Computed values

Q: What does r2SCAN give for hexagonal lithium barium orthosilicate (Li2BaSiO4) (space group #185)?
A: The EFG tensor eigenvalue Vzz for Ba is -19.3 ×10²¹ V/m², the (Vxx − Vyy)/Vzz at the Ba site is 0.75, the magnitude of e²qQ/h at the Ba site is 110 MHz and the frequency of the uppermost Ba NQR line is 60.2 MHz.

Task: estimate the r2SCAN+rVV10 result for monoclinic TiNb2Te6 (space group #12).
Answer: volume magnetization μ0M 0.058 T and DOS spin polarization at EF 4 %